Simulation summary

When gaseous MgCl(OiPr) (name: chloro(isopropoxo)magnesium) is calculated with binary-encounter-Bethe (BEB) theory on G0W0 levels//ωB97X-D3(BJ) (remark: not checked against measurements), the peak position of the electron-impact ionization cross section is 71 eV.